Calculations on LaPd2P2 in Fmmm with GGA-PBE yield a density of states within about 0.4 eV of the Fermi level of 0.308 states/eV per atom. Calculations on TaNb2N3 in P-62m with GGA-PBE yield a density of states within about 0.4 eV of the Fermi level of 0.196 states/eV per atom.